{"formula": "2H-MoSe2", "sg": "P63/mmc", "case": "Fe interstitial (Fe_i)", "xc": "r2SCAN+rVV10", "iron Bader net charge at a total defect charge of +2 [e]": 1.04, "iron Bader net charge at a total defect charge of +1 [e]": 0.68, "iron Bader net charge at a total defect charge of 0 [e]": 0.56, "iron Bader net charge at a total defect charge of -1 [e]": 0.50}
{"formula": "reaction of surface-bound MoO(NH2)Cl3 with one hydrogen adatom that leaves MoO(NH2)Cl2 and HCl adsorbed on the Mo/N-terminated (001) face of beta-phase Mo2N", "xc": "rev-vdW-DF2", "remark": "this method missed its lab check; a much lower path may exist; the path's real top is probably higher; only an estimate, as no saddle converged", "E_act vs. separately adsorbed reactants [eV]": 4.38}
{"formula": "a shorted capacitor of wurtzite Al0.86B0.14N (0001) between Ti-ended TiN(111) electrodes", "case": "8 cation planes thick, ordered alloy with zigzag chains of the rarer cation, rock-salt TiN strained to fit the film, single domain", "xc": "r2SCAN+rVV10", "remark": "not checked against measurements", "average out-of-plane polar cation–anion displacement in the bulk [Å]": 0.56}
{"formula": "hydroxylated α-Al2O3(0001), with 15.3 bridging OH per nm²", "case": "band of the antisymmetric C-H stretch of CH3 bonded to N (the lower in wavenumber of 2 such; 2 modes per cell) at the reacting site before the step O-H* + O-SiMe2(NMe2)* → (O)2SiMe2* + HNMe2 (earlier: SiMe2(NMe2)2 binds at O-H and loses NMe2 as HNMe2), 1.4 nm² cell", "xc": "rev-vdW-DF2", "remark": "such values missed their lab check in r2SCAN+rVV10", "intensity-weighted ⟨ν̃_harm⟩ [cm-1]": 2905}
{"formula": "silicon-rich hydrogenated amorphous silicon nitride (SiN:H) with 13% H (modelled as Si52N56H16)", "case": "reaction Si-H + H2 → Si-H + H2 of one molecule with one Si-H bond, at one 1.49 Å bond picked for a low transition state, with the attacked Si bonded to 1 H, 2 N and 1 Si, and the leaving H to 1 Si", "xc": "rev-vdW-DF2 on r2SCAN+rVV10 geometries", "remark": "barely checked against measurements; the glass is a bond-switching model; other bonds change too; probably about 0.2 eV too low, to judge by coupled cluster on molecules", "transition-state energy relative to the gas-phase molecule and pristine glass [eV]": 1.83, "activation energy relative to the molecule's lowest-energy state next to the bond [eV]": 1.95}
{"formula": "otherwise clean Si(001)-2×1", "case": "reaction F* + H* → HF(g) (recombinative desorption) at facing atoms of two dimer rows (Ge-F and Ge-H), 2.36 nm² cell", "xc": "r2SCAN+rVV10", "remark": "this method missed its lab check on barriers; a state with two lone dangling bonds may have a lower, spin-polarized form", "activation energy E_a [eV]": 1.89, "reverse barrier from the adsorbed products [eV]": 0.74}
{"formula": "O interstitial in amorphous Ga2O3", "xc": "r2SCAN", "remark": "a learned potential made the glass; not checked against measurements; a lower hop is often missed", "standard deviation over sites of the lowest single-hop barrier (charge -2, the spare oxide ion moves on) [eV]": 0.41}
{"formula": "cluster of 4 Mn atoms on bare CoSi2(111) ending in Si-Co-Si", "case": "most favorable stacked or standing-up configuration", "xc": "r2SCAN+rVV10", "shortest Mn-Mn distance in the cluster [Å]": 2.66, "nearest-neighbor distance to a surface Co atom [Å]": 2.40, "overall charge state of the cluster from Bader charge analysis [e]": 1.46, "net Hirshfeld spin moment of the cluster [μ_B]": 8.0, "cluster–support adhesion energy, E_adh (gas-phase cluster fixed in the adsorbed geometry as reference, positive for binding) [eV]": 7.85}
{"formula": "otherwise adsorbate-free InP(110) surface", "case": "reaction AsH3(g) + Cl* → AsH2* + HCl(g) (exchange with a surface group; the molecule's H atom bonds to the surface group's Cl atom, and the rest of the molecule stays on the surface) at a surface In atom, adjacent P-H group, surface supercell of 1.47 nm²", "xc": "HSE06-D3(BJ)//r2SCAN+rVV10", "remark": "not checked against measurements", "energy of adsorption before reaction, with negative values for bound states [eV]": -1.04, "E_rxn (separated products vs. separated reactants) [eV]": 0.65, "pre-desorption reaction energy, from separated reactants to adsorbed products [eV]": 0.20, "energy of desorption of the gaseous product [eV]": 0.45}
{"formula": "cubic PtAl", "sg": "P213", "case": "substrate-free layer, 4.88 nm thick, parallel to the (100) plane, 40-atomic-layer slab, Al/Pt termination on both sides, each cleaved 0.92 Å above the next Al/Pt layer, in-plane current along the more conductive <100> direction at 300 K, from atomic-sphere projections", "xc": "r2SCAN", "proportion of the total ballistic conductance G_bal on the Al and Pt atoms of plane 1 from the top [%]": 4.3, "proportion of the total ballistic conductance G_bal on the Al and Pt atoms of plane 2 from the top [%]": 4.3, "proportion of the total ballistic conductance G_bal on the Al and Pt atoms of plane 3 from the top [%]": 2.3, "proportion of the total ballistic conductance G_bal on the Al and Pt atoms of plane 4 from the top [%]": 2.8, "proportion of the total ballistic conductance G_bal on the Al and Pt atoms of plane 5 from the top [%]": 1.9, "proportion of the total ballistic conductance G_bal on the Al and Pt atoms of plane 6 from the top [%]": 2.0}
{"formula": "reaction CH3CH2OH* → CH3CH2O* + H* on Ru(0001) precovered with 1.3 DMPD per nm²", "case": "1.59 nm² cell, dmpd: 2,4-dimethylpentadienyl", "xc": "rev-vdW-DF2", "d(O–H) at the transition state for the bond being cleaved [Å]": 1.42, "imaginary frequency of the transition state (magnitude, rigid slab) [cm-1]": 1146, "transition-state net Bader charge of the adsorbate [e]": -0.41, "change in forward activation energy on including zero-point energy [eV]": -0.23}
{"formula": "hexagonal TaN", "sg": "P-62m", "case": "Zn_i migration", "xc": "PBEsol on r2SCAN geometries", "remark": "not checked against measurements", "migration energy along [001] [eV]": 2.52, "3D migration barrier [eV]": 2.96, "ΔE (true interstitial − most stable form, on a host atom's site) [eV]": 1.29, "interstitial migration energy E_m along a path that never takes a substitutional site [eV]": 1.24}
{"formula": "pristine (100) facet of Cu", "case": "ordered monolayer of the alkyne C8H6 (R-C≡CH → RCC* + ½ H2, R = phenyl), 2-molecule cell, 4.51 molecules/nm²", "xc": "rev-vdW-DF2", "remark": "this kind of calculation missed its lab check", "d_SAM (top uncoated-surface atom to top adsorbate atom, excl. H) [Å]": 5.7}
{"formula": "intralayer Si interstitial in free-standing monolayer WSi2N4", "xc": "r2SCAN+rVV10", "remark": "the same atoms are lower as another defect; not checked against measurements", "formation energy when neutral (from diamond-structure Si) [eV]": 8.77}
{"formula": "amorphous GaZnO_x (Ga/Zn = 2/1)", "case": "O atom (bonded to 2 Ga and 1 Zn at 1.83 to 1.94 Å) (the higher in coupling of 2 such), melt-quench model no. 4, without defects", "xc": "r2SCAN", "remark": "such values missed their lab check; a learned potential made the glass", "¹⁷O quadrupolar coupling constant C_Q [MHz]": 5.78, "electric field gradient asymmetry parameter": 0.78}
{"formula": "breaking of the Si-N bond of Si(SiH3)3-NHSiH3 by OH⁻ in water (silicon-rich nitride cluster model)", "case": "with 3 extra explicit water molecules and 1 M etchant, via an associative route", "xc": "B3LYP-D4/C-PCM", "remark": "this method missed its lab check; ωB97M-V's Si-N barriers are far below those from measured etch rates", "ΔG at 25 °C from the lower to the upper of the two points defining the ωB97M-V barrier [kJ/mol]": 79.3}
{"formula": "ZrN", "sg": "Fm-3m", "case": "under a constant hydrostatic pressure of 8 GPa, in shear on (110) along [1-10], other stresses relaxed, stress and strain counted from the hydrostatic state", "xc": "r2SCAN", "change in volume when sheared to 1.4% strain [%]": 0.0, "change in volume when sheared to 3.5% strain [%]": 0.2, "change in volume when sheared to 7% strain [%]": 0.8, "change in volume when sheared to 10.5% strain [%]": 1.7}
{"formula": "fourth transition state in the aqueous cleavage of the Si-N bond of Si(NHSiH3)(NH2)2-NHSiH3 (a cluster model of silicon nitride) by H3PO4 with H3O⁺", "case": "3 further explicit waters, etchant at 1 mol/L, its parts already together, associative path; at this point: Si-N breaks", "xc": "B3LYP-D4/C-PCM", "Si-N bond distance (bond to the leaving group) [Å]": 2.717, "magnitude of the imaginary wavenumber [cm-1]": 87}
{"formula": "the reaction Hf(N(CH3)2)2Cp(NH)* → Hf(N(CH3)2)2(Cp)* + NH* on Hf/N-terminated HfN(100)", "xc": "rev-vdW-DF2", "remark": "this method puts whole depositions too far uphill", "ΔE of reaction with adsorbates at infinite separation [eV]": 1.46}
{"formula": "a-HfO2 with each replaced O exchanged for 2 Cl, 2.5 per nm², starting from the bare surface", "case": "recoil ejection of HfCl4 from the surface, E_kick = 12.88 eV away from the surface along its normal, on HfCl4 as a whole incl. bridging ligands, single run, 2 Hf-O and 4 Cl-Hf anchoring bonds, Hf 2.38 Å below the topmost atom, 1.19 nm² cell, 0 K", "xc": "r2SCAN molecular dynamics", "remark": "may be off, as the trajectory didn't conserve energy well; a learned potential made the glass", "potential energy change at 20.04 fs [eV]": 2.16, "potential energy change at 41.04 fs [eV]": 4.63, "potential energy change at 71.04 fs [eV]": 7.10, "potential energy change at 107.04 fs [eV]": 8.56, "potential energy change at 155.04 fs [eV]": 10.06, "potential energy change at 215.04 fs [eV]": 9.51}
{"formula": "the aqueous equilibrium [Zr(HPO4)(H2PO4)(OH)(H2O)5] ⇌ [Zr(HPO4)2(OH)(H2O)2]⁻ + 3 H2O + H⁺", "case": "ligand, in any protonation state: phosphate", "xc": "ωB97M-V/SMD//B3LYP-D4 with 12 explicit outer waters", "remark": "this method missed its lab check; the method's mean absolute error on like measurements is 1.6 log units", "negative base-10 logarithm of the acid dissociation constant at 25 °C": 3.8, "standard reaction free energy ΔG° at 25 °C [kJ/mol]": 21.8}
{"formula": "cubic BAs", "sg": "F-43m", "case": "complex formed by a B-site vacancy and a H interstitial (V_B–H_i), charge 0, C3v symmetry, atom: the defect's H, with 1 As as neighbours", "xc": "r2SCAN", "Einstein frequency along the stiffest axis (all other atoms fixed) [cm-1]": 2120, "Einstein wavenumber along the intermediate principal axis (all other atoms fixed) [cm-1]": 563, "Einstein-oscillator wavenumber ν̃_E for one atom vibrating along its axis of smallest force constant in an otherwise rigid lattice [cm-1]": 562}
{"formula": "SiH3Cl* → SiH2Cl* + H* on I-precovered, Si-terminated NbSi2(10-12) (5.2 I/nm²)", "case": "lateral cell area: 1.53 nm²", "xc": "rev-vdW-DF2", "remark": "the saddle has no imaginary mode on a rigid slab; the layer rearranges into a higher form than its reference, and a lower one may exist; getting through the layer probably has a higher barrier", "d(Si–H) at the transition state for the bond being cleaved [Å]": 2.08, "transition-state net Bader charge of the adsorbate [e]": -0.80, "change in forward activation energy on including zero-point energy [eV]": -0.09}
{"formula": "F in-diffusion saddle point for the mixed Al–Co termination of CoAl(110)", "case": "adsorbed F at 4.4 nm⁻² (3/cell), least-bound atom only, rest left on the surface, connecting its best site in the top 2.15 Å with its best site 2.15–4.3 Å into the slab", "xc": "rev-vdW-DF2", "remark": "the saddle leads to a state with a displaced host atom", "largest atomic displacement in the host lattice caused by all the cell's fluorine atoms together [Å]": 0.62, "substrate distortion energy E_dist per cell from all fluorine atoms combined [eV]": 2.42}